According to r2SCAN+rVV10, the diniobium carbide (100)/hexagonal lanthanum(0001) interface has a work of separation of 2.84 J/m², a shortest distance across of 2.66 Å and a contact potential of 0.206 eV.
At the r2SCAN+rVV10 with HSE06 band edges level, the calcium molybdate (112)/YCuS$_{2}$(100) heterojunction, fit 2 shows a valence offset (film less substrate) of -2.89 eV and a conduction offset (film less substrate) of -0.720 eV.
At the r2SCAN+rVV10 level, the Ag$_{2}$ZnSiS$_{4}$(010)/bismuth oxytelluride (101) interface shows a work of separation of 0.532 J/m², a shortest distance across of 2.52 Å and an interface dipole of 1.52 eV.
At the r2SCAN+rVV10 level, palladium(001)/indium oxide (01−12) (corundum structure) (remark: this method failed a lab check: a work of adhesion's change between two substrates) shows a work of separation of 1.87 J/m², a work of adhesion (at most twice the metal's surface energy) of 1.87 J/m² and a contact angle of 96.2 degrees.
At the r2SCAN meta-GGA level, orthorhombic GaPO$_{4}$ (C222$_{1}$, No. 20) shows a magnetic moment of 0.00 μB per atom.
According to r2SCAN meta-GGA, AuBe5-type ZrNi5 (F-43m) has a work of adhesion to MgO(001) by r2SCAN of 0.89 J/m² and a wetting ratio with MgO(001) by r2SCAN of 0.18.
At the dielectric-dependent PBE0 level, amorphous Nb2Ti2O9 on 4H-SiC (remark: a learned potential made the glass) shows a computed insulator gap of 5.16 eV.
At the r2SCAN+rVV10 level, the Pd$_{4}$Se(110)/titanium aluminide (101) interface shows a work of separation of 4.71 J/m², a shortest distance across of 2.52 Å and a contact potential of 0.300 eV.
According to r2SCAN+rVV10, the erbium(10-10)/LaAsTe(001) interface has a shortest distance across of 2.97 Å and an interface dipole of -0.0624 eV.
At the r2SCAN+rVV10 level, I4/mmm Y2BiO2(001) on Fm-3m NaCl(100) shows a shortest distance across of 3.09 Å and an interface dipole of 2.36 eV.
At the r2SCAN+rVV10 with HSE06 band edges level, the potassium manganese fluoride (100)/germanium(100) heterojunction shows a valence offset (film less substrate) of -2.47 eV and a conduction offset (film less substrate) of 1.94 eV.
In experiments on MgSe (zincblende, F-43m), the band gap is 4.0 eV. According to HSE06 hybrid DFT, rock-salt MgSe (Fm-3m) has a computed least direct gap of 3.52 eV and a computed band gap with spin-orbit coupling of 2.51 eV.
At the r2SCAN+rVV10 level, R-3m RbHoSe2(10-14) on Pca21 ZrO2(210) shows a work of separation of 1.06 J/m², a shortest distance across of 2.17 Å and an interface dipole of -0.137 eV.
At the r2SCAN+rVV10 level, the VTc(110)/scandium tantalate (010) interface, fit 3 shows a shortest distance across of 1.90 Å and an interface dipole of 1.15 eV.
According to r2SCAN+rVV10 with HSE06 band edges, PtSSe on PtS2 (remark: this method failed a lab check: barrier for holes) has a hole barrier from the lower sheet into the upper of -0.800 eV.
According to r2SCAN meta-GGA, trigonal Rh$_{2}$Hf$_{3}$C$_{2}$(0001) (P-3m1, No. 164) has a surface energy of 1.25 J/m².
At the r2SCAN+rVV10 with HSE06 band edges level, cobalt(0001)/magnesium tungstate (010) (wolframite type) shows an electron barrier of 0.752 eV.
At the r2SCAN+rVV10 with HSE06 band edges level, WTeSe on ZrSSe (remark: this method failed a lab check: barrier for holes) shows a hole barrier from the lower sheet into the upper of -0.864 eV.
At the r2SCAN+rVV10 with HSE06 band edges level, the GST124(0001)/tetragonal zirconia(101) heterojunction shows a valence offset (film less substrate) of 3.54 eV and a conduction offset (film less substrate) of -1.92 eV.
At the r2SCAN+rVV10 level, the zirconium monotelluride (10-11)/zinc pyrovanadate (110) interface (remark: this method failed a lab check: work of separation) shows a work of separation of 2.37 J/m².
According to HSE06 + SOC, In0.1875Al0.125Ga0.6875As/In0.0625Al0.1875Ga0.75As0.8125P0.1875 on GaAs(001) has an electron barrier from the first layer into the second of 0.232 eV, a hole barrier from the first layer into the second of 0.192 eV, a computed first layer's gap of 1.23 eV and a computed second layer's gap of 1.65 eV.
According to r2SCAN+rVV10, the Ti$_{2}$AlC(0001)/c-BN(100) interface, fit 2 has a shortest distance across of 1.94 Å and an interface dipole of -2.07 eV.
According to r2SCAN+rVV10, the Sr$_{3}$As$_{4}$(110)/monoclinic gallium oxide (100) interface has a work of separation of 0.645 J/m², a shortest distance across of 2.40 Å and an interface dipole of -0.395 eV.
At the r2SCAN+rVV10 with HSE06 band edges level, F-43m BAs(110) on Fm-3m TbN(100) (remark: 4f levels left out) shows a valence offset (film less substrate) of -0.644 eV and a conduction offset (film less substrate) of 0.381 eV.
According to r2SCAN+rVV10, the iridium oxide (110)/aluminum nitride (10-10) interface has a shortest distance across of 1.49 Å and an interface dipole of 1.23 eV.
At the r2SCAN+rVV10 level, the chromium(100)/tetragonal germanium dioxide (100) interface (remark: this method failed a lab check: work of separation) shows a work of separation of 3.53 J/m².
According to r2SCAN+rVV10 with HSE06 band edges, the AlGaN$_{2}$(100) [wurtzite (11-20)]/potassium sulfate (001) heterojunction, fit 2 has a valence offset (film less substrate) of 1.84 eV and a conduction offset (film less substrate) of -1.35 eV.
According to r2SCAN+rVV10, the thallium indium diselenide (100)/strontium molybdate (101) interface has a work of separation of 0.314 J/m², a shortest distance across of 2.51 Å and an interface dipole of 1.01 eV.
At the r2SCAN+rVV10 with HSE06 band edges level, the ditellurium pentoxide (100)/rhombohedral alumina(01-12) heterojunction, fit 4 shows a valence offset (film less substrate) of 0.488 eV and a conduction offset (film less substrate) of -4.37 eV.
According to r2SCAN+rVV10, F-43m ZnSe(100) on F-43m GaAs(100), fit 2 has a shortest distance across of 2.39 Å and an interface dipole of 0.643 eV.
At the r2SCAN+rVV10 with HSE06 band edges level, the silver aluminum sulfide (101)/barium tritelluride (001) heterojunction shows a valence offset (film less substrate) of -0.250 eV and a conduction offset (film less substrate) of 1.56 eV.
According to r2SCAN+rVV10, the vanadium nitride (100)/BaMg$_{2}$Bi$_{2}$(0001) interface has a shortest distance across of 2.11 Å and an interface dipole of 0.0826 eV.